Calculated properties

(311)-oriented VRuAs surface [F4̄3m], outermost layer Ru, subsurface As, from the bulk band edges
functional: HSE06
ionisation energy: 4.46 eV

CaCr2O4 [Pnma], (101) surface, ending in O over O and Cr, from the bulk band edges
functional: HSE06
ionisation energy: 6.81 eV

(0001)-oriented Bi₂Ge₂S₅ surface [P3̄m1], outermost layer S, subsurface Bi, from the bulk band edges
functional: HSE06
ionisation energy: 5.92 eV

(111)-oriented CuCoF₄ surface [Cmmm], outermost layer 2 F, subsurface CuCo, from the bulk band edges
functional: r2SCAN+U
ionisation energy: 6.68 eV